DFT results

Within PBEsol, Al3As2Sb [P3m1] (-0.75% uniaxial strain along [1-100]) is found to have a strain-induced change in total energy of 0.425 meV per atom and an applied uniaxial stress (σ > 0 for tension) of -0.698 GPa. Within PBEsol, HfSi3C2Ge2 [P3m1] (remark: doubtful: it includes the strain energy of another functional's geometry) is found to have a heat of formation of 0.1 eV atom⁻¹. CaF2 [Pnnm] was studied in PBEsol, where its theoretical density equals 2.745 g/cc, its average nearest-neighbor distance ⟨d_NN⟩ equals 2.244 Å, its lattice parameter a equals 5.158 Å, its unit-cell edge length b equals 5.160 Å, its unit-cell parameter c equals 3.549 Å and its mean distance between the fluorine site and the 3 closest atoms equals 2.257 Å. In the lab, CaF2 (Fm-3m) shows a density of 3.18 g/cm³ (natural). Within PW91, a sheet of WS2 (+3% biaxial strain in its plane) is found to have a theoretical energy band gap of 1.1 eV. Within PBE+U, Au2Hf2MnF14 [C2/m] is found to have a largest local magnetic moment (spin contribution) of 4.690 Bohr magnetons. Within PET-OMAD-S (machine-learned potential), Zr2TiMoN4 [I-4m2] (+2% biaxial strain in the (001) plane) is found to have a volume of 11 Å³/atom. Within MACE-MPA-0 (machine-learned potential), CdMn3Se4 [P3m1] (+2.4% biaxial strain in the (0001) plane, other dimensions held) is found to have a strain-induced change in total energy of 9.865 meV per atom and a mean in-plane stress σ_∥ (positive = tensile) of 2.310 GPa. Within GFN1-xTB (tight binding), Ge7SiC8 [P3m1] (+0.8% biaxial strain in the (0001) plane) is found to have a theoretical energy band gap of 0.0 eV. BeSiCO [Amm2] was studied in PBE+D3, where its m_e* equals 0.30 m0. Within SevenNet-l3i5 (machine-learned potential), Bi2RuFeO6 [R3] (-3% biaxial strain in the (0001) plane) is found to have a strain-induced change in total energy of 13.89 meV per atom and a mean in-plane stress σ_∥ (positive = tensile) of -5.735 GPa. In2SbCl [Pmn2_1] was studied in PBEsol, where its volume equals 29 Å³/atom. Within MACE-MPA-0 (machine-learned potential), Ba2ScTaO6 [Pmm2] is found to have a volume of 15 Å³/atom. AuIn2 [P-3m1] was studied in r²SCAN, where its B_0 equals 47 GPa. Within r²SCAN+rVV10, cubic antiperovskite MgCNi3 (remark: doubtful: it includes the strain energy of another functional's geometry) is found to have a heat of formation of -0.1 eV atom⁻¹. SnGe4Si [Imm2] (+2% biaxial strain in the (001) plane) was studied in PBEsol, where its longest Si–X distance (X = first-shell neighbor) equals 2.582 Å and its strain along the (001) plane normal equals -1.683 %. Ir4GeSi3 [R3] was studied in PBEsol, where its heat of formation equals -0.5 eV atom⁻¹. NbCoSi [P-62m] was studied in r²SCAN, where its volume equals 13 Å³/atom. LuAlO3 [R3c] (+0.8% biaxial strain in the (0001) plane) was studied in PBEsol, where its softest optical mode frequency at q = 0 (negative if unstable) equals 99.37 cm⁻¹, its ε_∞ (isotropic average) equals 4.198, its directionally averaged long-wavelength refractive index equals 2.049 and its extraordinary minus ordinary refractive index equals -0.045. In experiments on unstrained LuAlO3 (Pnma), the refractive index is 1.94 (298 K, Ce-activated). o-HfO2 [Pca2_1] (+2% biaxial strain in the (001) plane) was studied in HSE06@PBE, where its theoretical E_g (direct) equals 6.565 eV. In the lab, unstrained HfO2 (phase not stated) shows a smallest direct gap of 5.9 eV. AgCuCl2 [R-3m] (at 12 GPa) was studied in GFN1-xTB (tight binding), where its theoretical E_g (direct) equals 0.836 eV. Within PBEsol, Ga3AlAs4 [Amm2] is found to have a volume of 23 Å³/atom. Within LDA (VWN), AgIn [P-6m2] (+1% biaxial strain in the (11-20) plane) is found to have a mean density of states in a window of roughly ±0.2 eV centred on E_F of 0.283 states/eV per atom and a Fermi-surface average of v_F of 11.46 10⁵ m/s. Within PBEsol, InGa3Al2N6 [R3] (-3% biaxial strain in the (0001) plane) is found to have a lattice parameter a of 5.405 Å, a unit-cell parameter c of 15.87 Å, a theoretical density of 5.734 g/cc, an average nearest-neighbor distance ⟨d_NN⟩ of 1.902 Å, a minimum distance from Ga to its nearest neighbors of 1.905 Å and a longest Ga–X distance (X = first-shell neighbor) of 1.948 Å. Within PBE0@PBE, tetragonal K2SnCl6 [P4/mnc] is found to have a theoretical energy band gap of 4.8 eV. Within PBE, AgAuO [P4/mmm] is found to have a theoretical density of 10.76 g/cc, an average nearest-neighbor distance ⟨d_NN⟩ of 2.267 Å, a lattice parameter a of 3.339 Å, a unit-cell parameter c of 4.440 Å and a mean distance between the gold site and the 4 closest atoms of 2.361 Å. Mg2GaVP4 [I-4] (-1% biaxial strain in the (100) plane) was studied in PET-OMAD-S (machine-learned potential), where its strain-induced change in total energy equals 0.877 meV per atom and its mean in-plane stress σ_∥ (positive = tensile) equals -0.640 GPa. Zr2NiAuIn [Cmmm] (+1.2% shear strain between [001] and [010]) was studied in PBEsol, where its average nearest-neighbor distance ⟨d_NN⟩ equals 2.663 Å, its minimum distance from In to its nearest neighbors equals 2.866 Å and its longest In–X distance (X = first-shell neighbor) equals 3.375 Å. PbGe5 [C2/m] (+3% uniaxial strain along [100]) was studied in PBE, where its volume equals 27 Å³/atom. HfNbTi2O8 [Cmm2] (+3% shear strain between [100] and [001]) was studied in PBEsol, where its net magnetization equals 0.1 μB per atom. Within r²SCAN, WVSe2Te2 [P-6m2] is found to have a net magnetization of 0.2 μB per atom. HfTiN [Pmn2_1] (+2.4% biaxial strain in the (010) plane) was studied in PBEsol, where its lattice parameter a equals 3.193 Å, its unit-cell edge length b equals 5.000 Å, its unit-cell parameter c equals 5.190 Å, its theoretical density equals 9.634 g/cc, its average nearest-neighbor distance ⟨d_NN⟩ equals 2.124 Å and its minimum distance from Hf to its nearest neighbors equals 2.190 Å. Ge3Si5 [Pmm2] was studied in PBEsol, where its S-wave velocity of the polycrystalline material equals 4.027 km/s and its elastic Debye temperature θ_D equals 481.2 K.